DFT results

oxygen-vacancy–hydrogen complex near the interface of an amorphous HfO2 film on amorphous InGaZnO4, a-InGaZnO4 side of interface 1, d = 0.8 Å by TASK (remark: one site in one model; a metastable level in HSE06; the glass itself may hold the carrier; the passivant doesn't stay bonded at the defect; includes a wider rearrangement of the stack; the same calculation in HSE06 missed its lab check) => E(+2/+1) − EV, with EV of amorphous InGaZnO4 0.85 eV
O-vacancy complex with 2 N in place of 2 neighboring O, near the interface between amorphous SiO2 and the amorphous InGaZnO4 beneath it, a-InGaZnO4 side of interface 1, d = 3.3 Å by TASK (remark: one site in one model; a metastable level in HSE06; the glass itself may hold the carrier; the same calculation in HSE06 missed its lab check) => E(+1/0) − EV, with EV of amorphous InGaZnO4 0.33 eV